When Ge<sub>2</sub>NiSc in Cmcm is calculated with r2SCAN meta-GGA, the net magnetization is 0.00 μ_B/atom.

When HgLiO<sub>4</sub>V in I2<sub>1</sub>2<sub>1</sub>2<sub>1</sub> is calculated with r2SCAN meta-GGA, the net magnetization is 0.00 μ_B/atom.

When As<sub>2</sub>Ba<sub>2</sub>MnO<sub>2</sub>Zn<sub>2</sub> in I4/mmm is calculated with r2SCAN meta-GGA (remark: the magnetic order is undecided), the highest magnetic moment on any atom is 3.99 μ_B, the magnetic polarization J is 0.00 T, the magnitude of the spin polarization at the Fermi level is 0.0 % and the E(lowest non-FM order) − E(FM) is -3 meV per magnetic atom.

When SiU<sub>2</sub> in Cmcm (nonmagnetic calculation) is calculated with r2SCAN meta-GGA, the theoretical density is 14.44 g/cm³, the atomisation energy per atom is 5.42 eV atom⁻¹ and the N(E<sub>F</sub>) is 1.942 per eV per atom.